DFT results

m-hafnium oxide, Mo_Hf center, total magnetization (μB): 1 for q = +1, 2 for q = 0 by DD-r2SCAN (remark: such values missed their lab check) → PL band width W(0 K) for electron capture by the +1 state 0.58 eV
silicon-I, Ge_Si-H_i complex, total spin moment of 1 μB in the 0 charge state and 0 μB in the -1 charge state, with a metastable structure in the 0 charge state by DD-r2SCAN (remark: one charge is never the lowest (negative U); such values missed their lab check) → PL band width W(0 K) for electron capture by the 0 state 0.13 eV, emission FWHM at 0 K for hole capture in charge state -1 0.10 eV
β-Si3N4 (space group P63/m), interstitial Pt, net spin 0 μB at charge 0 and 1 μB at charge -1 by r2SCAN meta-GGA (remark: one charge is never the lowest (negative U); such values missed their lab check) → emission FWHM at 0 K for hole capture in charge state -1 0.58 eV
IGZO (InGaZnO4) (space group P2/m), N_O center, cation-ordered structure, O site coordinated by 2 Ga + 2 Zn (mean distance 2.03 Å), total magnetic moment 1 μB for q = 0 and 0 μB for q = -1 by DD-r2SCAN (remark: such values missed their lab check) → emission FWHM at 0 K for hole capture in charge state -1 0.45 eV
alpha-quartz silica, Mg_Si center, total magnetization (μB): 1 for q = +1, 0 for q = 0 by DD-r2SCAN (remark: it has rearranged away from the named sites; the same atoms are lower as another defect; such values missed their lab check) → PL band width W(0 K) for electron capture by the +1 state 0.68 eV, emission FWHM at 0 K for hole capture in charge state 0 0.66 eV
wurtzite gallium nitride, Pt_i center, total magnetization (μB): 1 for q = +1, 0 for q = 0 by DD-r2SCAN (remark: such values missed their lab check) → PL band width W(0 K) for electron capture by the +1 state 0.40 eV, emission FWHM at 0 K for hole capture in charge state 0 0.33 eV
4H-silicon carbide, Hg_Si center, at the h site of Si, total magnetic moment 3 μ_B for q = +1 and 2 μ_B for q = 0 by HSE06 hybrid DFT (remark: such values missed their lab check) → PL band width W(0 K) for electron capture by the +1 state 0.31 eV
beta-Ga2O3 (space group C2/m), Tc on Ga's site, on the Ga site with 4 O neighbours at a mean 1.84 Å, net spin 1 μB at charge +3 and 2 μB at charge +2, in a metastable form at charge +2 by DD-r2SCAN (remark: such values missed their lab check) → PL band width W(0 K) for electron capture by the +3 state 0.58 eV